Calculations on Ru on Ti's site in amorphous Ti42Si8N50 (mean over sites) with RPBE on r2SCAN geometries (remark: not checked against measurements; a learned potential made the glass; some hops don't start from their lowest state; the electronic state varies in some hops; other atoms move most in some hops; some hops differ from the host atom's; sites were chosen for an easy hop of the host's atom) yield a vacancy-mechanism activation energy referenced to Ti self-diffusion, ΔE<sub>m</sub> − E<sub>b</sub> with E<sub>b</sub> positive for attraction of 0.08 eV.